Formula  System  Method  Remark  Result
CCHCCHCHCC adsorbed on Ru(10-11)  -  RPBE//rev-vdW-DF2  the same calculation in rev-vdW-DF2 missed its lab check  formation energy (against CH4(g) and H2(g)) 8.58 eV
an interstitial N2 molecule in amorphous InGaZnO4 (cooled at 270 K/ps)  at a site beside a void where it rests at charge 0 as an N2 molecule, with N bonded to In at 2.49 Å, and N bonded to no metal, Fermi level at the conduction band minimum, against N2 gas  HSE06  a learned potential made the glass; not checked against measurements; without dispersion; one site in one model  formation energy (charge 0) 1.17 eV
tailed-C7 adsorbed on Ir(111)  tailed-C7: a ring of six bare carbon atoms with a seventh on it  r²SCAN+rVV10//rev-vdW-DF2  the same calculation in rev-vdW-DF2 missed its lab check  formation energy (against CH4(g) and H2(g)) 14.26 eV
adsorbed H atom on H-precovered Mo(321), precoverage 10.8 × 10¹⁴ cm⁻²  surface cell area 1.67 nm²  optB88-vdW//rev-vdW-DF2  the same calculation in rev-vdW-DF2 missed its lab check on clean surfaces  formation energy (against H2(g)) -0.34 eV
CHCHO adsorbate on Rh(211)  -  r²SCAN+rVV10//rev-vdW-DF2  the same calculation in rev-vdW-DF2 missed its lab check; the slab's lower magnetic state isn't used  formation energy (against CH4(g), H2O(g) and H2(g)) 2.16 eV